Computed values

r2SCAN molecular dynamics predicts that the recoil ejection of N from the surface of clean (10-10) surface of AlN (kick 25° from the outward normal at a random open azimuth to the N atom, which has 3 N-Al bonds to the surface and is outermost, 0.93 nm² cell at 0 K) (remark: not checked against measurements; from the kinematics of one elastic head-on hit from behind, so not a sputtering threshold) has a minimum He ion energy needed to transfer the threshold recoil energy of 14.5 eV, a minimum Ne ion energy needed to transfer the threshold recoil energy of 10.4 eV, a minimum Ar ion energy needed to transfer the threshold recoil energy of 13.0 eV, a minimum Kr ion energy needed to transfer the threshold recoil energy of 20.4 eV, a minimum Xe ion energy needed to transfer the threshold recoil energy of 28.8 eV and a minimum incident electron energy to transfer the threshold recoil energy of 60.4 keV.

r2SCAN+rVV10 gives benzotriazole adsorbed on bare cubic TaN(100), distorted (adsorbed without dissociation, 0.65/nm²) (remark: the thin slab distorts; the surface is metastable, as it has a lower form) a surface deformation energy of 0.81 eV, a deformation energy of the adsorbate of 1.25 eV, an interaction energy of adsorbate and substrate frozen in their adsorbed geometries of -4.73 eV and an E_ads,nl (nonlocal dispersion part of the adsorption energy) of -0.67 eV.

r2SCAN+rVV10//rev-vdW-DF2 gives atomic Si adsorbed on Si-terminated MnP-type RhSi(011) (axes b < a < c) (remark: the same calculation in rev-vdW-DF2 missed its lab check) an energy of formation from SiH4(g) and H2(g) of -0.46 eV.

r2SCAN+rVV10 predicts that trimethylaluminium adsorbed on methylated amorphous SiO2 with 2.8 Si-CH3/nm² and 1.4 OH/nm² (model of SiOCH) (A = 1.45 nm² per cell) (remark: one patch of a glass that a learned potential made; the slab may have a lower form) has a closest Al···O contact, Al of the molecule to O of the surface of 2.04 Å and a net molecular charge in the adsorbed state (Bader partitioning) of 0.05 e.

optB88-vdW//r2SCAN+rVV10 gives (dimethylamino)trimethylsilane adsorbed on amorphous Si3N4 with 4.3 NH2 and 4.3 NH per nm² (1.16 nm² cell) (remark: not checked against measurements; one patch of a glass that a learned potential made; the slab has a lower form) an energy change on adsorption of the intact molecule (negative if bound) of -0.85 eV.

r2SCAN+rVV10//rev-vdW-DF2 gives the bond-breaking step that turns adsorbed CH3CHCHC into adsorbed CH2CHCHC plus hydrogen adatom on Al/Ni-terminated NiAl(110) (remark: not checked against measurements) a reaction energy relative to isolated adsorbed species, without coadsorbate interactions of 0.39 eV.

rev-vdW-DF2 predicts that O(ads) on Mo(110) predosed with Cl to 8.9 atoms per nm² (in-plane cell area 1.12 nm²) (remark: the layer rearranges into a higher form than its reference, and a lower one may exist) has a net QTAIM charge on the adsorbate of -1.03 e, a ΔΦ (after minus before adsorption) of 0.05 eV and a largest harmonic frequency of the adsorbed species of 529 1/cm.

ωB97M-V//ωB97X-D3(BJ) gives the gas-phase dissociative electron attachment e⁻ + Si(nBu)Cl3 → SiCl3⁻ + nBu (remark: not checked against measurements) a 0 K thermochemical limit for the reaction of 0.95 eV.

HSE06 gives a substitutional magnesium atom in diamond cubic silicon (Fd-3m) (charge -1, spin 1/2, about C3v symmetry, nucleus: Si with 3 Si at 2.32 to 2.34 Å and 1 Mg at 2.51 Å, 4.17 Å from the atom with the most spin, mean of 3 alike) a ∫(ρ↑ − ρ↓) dV over the atom's Voronoi cell of 0.030 electrons, a site-projected net spin of s character (PAW sphere) of 0.001 electrons, a site-projected net spin of p character (PAW sphere) of 0.012 electrons and a d-projected spin magnetization within the atom's PAW sphere of 0.001 electrons.

HSE06 gives substitutional V on the W site next to a vacancy of Se in a freestanding 2H-WSe2 monolayer (remark: not checked against measurements) a pairing energy (isolated defects minus complex) for neutral pair from neutral constituents of 0.10 eV.

PBEsol predicts that Ti_4/GaN(10-10) (clean surface) (without surface reaction) (remark: the same calculation in r2SCAN+rVV10 missed its lab check; a much lower form may have been missed; rests on an intact structure that is metastable against reacting with the surface; the flat form isn't level) has an energy of the heaped or upright form less the flat-lying form of 2.08 eV.

r²SCAN predicts that Au migration by the vacancy mechanism in Ta (Im-3m) (path: the lowest for long-range travel, on Ta's site, paired with a vacancy of Ta) (remark: the same calculation in PBEsol missed its lab check) has a ΔP_min, lowest principal value of the transition-state elastic dipole tensor less the orientational average of the ground-state one (P > 0 for expansion) of 0.2 eV, a ΔP_2 (ΔP_1 ≤ ΔP_2 ≤ ΔP_3), principal values of the saddle-point elastic dipole minus the orientation-averaged ground-state dipole, positive = expansive of 3.5 eV and a maximum eigenvalue of the elastic dipole difference P_saddle − ⟨P_gs⟩, with ⟨ ⟩ the average over orientations (positive = expansive) of 3.5 eV.